gallium(III) nitride, nearest-neighbor Fe_Ga–Ca_Ga pair, charge 0, spin 2, about Cs symmetry, nucleus: Ca with 4 N at 2.21 to 2.28 Å, part of the defect, 3.15 Å from the atom with the most spin
functional: DD-PBE0 on HSE06 geometries
remark: the isotropic part lacks core polarization
isotropic ⁴³Ca hyperfine coupling a: -0.47 MHz
axial ⁴³Ca hyperfine coupling b (A∥ = a + 2b): 0.29 MHz

aluminum nitride, Ca_Al defect, charge +1, spin 1, about Cs symmetry, nucleus: Ca with 5 N at 2.16 to 2.85 Å, part of the defect, 2.23 Å from the atom with the most spin
functional: HSE06
remark: the isotropic part lacks core polarization
isotropic ⁴³Ca hyperfine coupling a: -21.3 MHz
axial ⁴³Ca hyperfine coupling b (A∥ = a + 2b): 3.48 MHz